Compound, Space group, Functional, Result
Au-Ag-Cu-Bi compound Au3Ag4Cu2Bi3, P3m1, DFT-PBEsol, volume 19.7 Å³/atom
Hf4AuCuC2 (hafnium gold copper carbide), P-6m2, TM, formation energy -0.60 eV/atom